DFT results

| Compound | Space group | Functional | Result | lab value |
|---|---|---|---|---|
| NpRb2CsF8 | I-4m2, tetragonal | r²SCAN | magnetisation 0.096 T | - |
| WCrIr6 | P4/mmm | r²SCAN | magnetisation 0.22 T; spin polarisation at Fermi level 46 % | - |
| ferrosoferric oxide (Fe3O4) | P21, monoclinic | r2SCAN+U | magnetisation 0.77 T | Fe3O4 (magnetite, Fd-3m): saturation magnetisation = 0.603 T (298 K) |
| ScCoGa3 | Pm-3m | r²SCAN | magnetisation 0.047 T; spin polarisation at Fermi level -7 % | - |
| Zn4Pd15Mn | P4/mmm, tetragonal | r²SCAN | magnetisation 0.21 T; spin polarisation at Fermi level -11 % | - |
| EuGd(PO4)2 | I-4m2 | r²SCAN | magnetisation 1.01 T | - |
| NiCoLaH6 | P-6m2, hexagonal | r²SCAN | magnetisation 0.19 T; spin polarisation at Fermi level -51 % | - |
| IrCo | I41/amd, tetragonal | r²SCAN | magnetisation 0.86 T; spin polarisation at Fermi level -27 % | - |
| W3Bi17O34 | P1, triclinic | r2SCAN+U | magnetisation 0.013 T | - |
| Cr3N2 | R-3c, rhombohedral | r²SCAN | magnetisation 0.50 T; spin polarisation at Fermi level 66 % | - |
| Cu2NiFe | P4mm, tetragonal | r²SCAN | magnetisation 0.90 T; spin polarisation at Fermi level -47 % | - |
| ZrTiCuZn | Pma2 | r²SCAN | magnetisation 0.19 T; spin polarisation at Fermi level -26 % | - |
| CsCl-type CuZr | - | r²SCAN | magnetisation 0.26 T; spin polarisation at Fermi level -3 % | - |
| PaY3K3S8 | R-3m, rhombohedral | r2SCAN+rVV10 | magnetisation 0.028 T | - |
| RhRuYbGe2 | I-4m2, tetragonal | r²SCAN | magnetisation 0.026 T; spin polarisation at Fermi level -53 % | - |
| FeMgNaF6 | P321, trigonal | r2SCAN+U | magnetisation 0.53 T | - |